Simulation summary

- InAlO3 [Pnma], (100) face, 10.5 Å film: rSCAN conduction band minimum below the vacuum level 4.65 eV
- La2Ni2GeSi [P-6m2], (11-20) face, 8.1 Å film: HISS density of states N(E) averaged over approximately EF ± 0.2 eV 0.701 states/eV per atom
- CaTl2I4 [C2/m], (100) face, 19.6 Å film: TM (remark: doubtful: it includes the strain energy of another functional's geometry) surface energy per unit area 0.05 J/m2
- Hf2Zn2Ga [P4/mbm], (100) face, 12.8 Å film: r²SCAN WF 3.74 eV
- ordered Ga0.25Al0.75Sb [P3m1]: r²SCAN lattice constant a 4.351 Å, unit-cell parameter c 14.34 Å
- Sc2V2O7 [C2/m]: PBEsol+U calculated largest spacing between adjacent energy levels near the Fermi level 1.765 eV, calculated HOMO-LUMO energy gap ΔEHL 0.616 eV
- SrRuGa, (101)-oriented film, about 8 Å thick (on the ordered crystal's own axes): HSE (remark: doubtful: this k-mesh is coarse for a metal) WF 3.46 eV
- MnTe [F-43m]: GGA-PBEsol longitudinal sound velocity vl (polycrystalline) 3.123 km/s, polycrystalline shear wave velocity 1.407 km/s, θD^el 151.6 K [experiment: MnTe (hexagonal, P63/mmc): longitudinal speed of sound = 3.32 km/s (306 K, in 40 kOe magnetic field), transverse speed of sound = 1.73 km/s (321 K, in 40 kOe magnetic field), Debye temperature = 160 K]
- Tl2MnCl2Br4 [I4/mmm], (101) face, 17.1 Å film: HISS conduction band minimum below the vacuum level 6.32 eV
- SnAs [P63/mmc], (10-10) surface, 6.9 Å film: PET-OMAD-S (machine-learned potential) surface energy per unit area 0.47 J/m2
- Rb5H3Cl2 [C2/m], (010) surface, 6.5 Å film: vdW-DF-cx (remark: doubtful: it includes the strain energy of another functional's geometry) surface energy per unit area 0.35 J/m2
- Pb4SnTe5 [I4/mmm], (110) face, 9.6 Å film: HSE surface energy per unit area 0.21 J/m2
- NbWMo4 [Cmm2], (100) face, 4.7 Å film: r²SCAN surface energy per unit area 3.49 J/m2
- Mo3B4 [Immm]: SevenNet-0 (machine-learned potential) V/N 9.9 Å3/atom
- Mg2RhGa [P6_3/mmc], Al replacing Ga, 1 in 8: HSE12 density of states N(E) averaged over approximately EF ± 0.4 eV 0.427 states/eV per atom
- Ca2RuH6 [Fm-3m]: HSE density 3.352 g/cm3, mean nearest-neighbour distance 1.890 Å, lattice constant a 7.186 Å, Ca–neighbour distance averaged over the 12 closest atoms 2.542 Å [experiment: density = 3.32 g/cm³ (fluorite-type metal lattice), a = 7.24 Å (fluorite-type metal lattice, X-ray powder diffraction)]